DFT results

| Formula | Symmetry | System | Method | Remark | Result |
|---|---|---|---|---|---|
| Ir2CaC2 | Fddd, #70 | - | PBEsol | without LO-TO splitting | top optical phonon 796 cm-1 |
| NbTaGe | Fmmm, #69 | - | r2SCAN+D3(BJ)+SOC | - | density of states within about 0.2 eV of the Fermi level 0.557 states/eV per atom |
| Ga3Cu2La | P6/mmm, #191 | - | PET-OMat-S (machine-learned potential) | - | volume 18 Å³/atom |
| lanthanum nitride | P63/mmc, #194 | - | PBEsol | without LO-TO splitting | top optical phonon 316 cm-1 |
| ZrPt2S4Se2 | Cm | - | SCAN+rVV10 | doubtful: the cells may differ in a second way, such as a distortion that only some of them made, so their differences needn't come from the stated change | hole mass (harmonic mean over directions) 1.668 m_e |
| Al3AuMg3Si2 | P-62m, #189 | - | r2SCAN | - | energy of formation -0.3 eV/atom |
| CaLaCoCu | C2 | - | HSE06 | - | computed band gap 0.0 eV |
| Al2GaN3 | Imm2, #44 | +1.5% uniaxial strain along [001] | PBEsol on HSE06 bands+SOC | - | electron mobility at 300 K (mean over directions) 550.2 cm²/(V s); electron mobility at 300 K (along the stress) 636.6 cm²/(V s); electron mobility at 300 K (across the stress, on average) 507.0 cm²/(V s); hole mobility at 300 K (mean over directions) 47.37 cm²/(V s); hole mobility at 300 K (along the stress) 28.08 cm²/(V s); hole mobility at 300 K (across the stress, on average) 57.02 cm²/(V s) |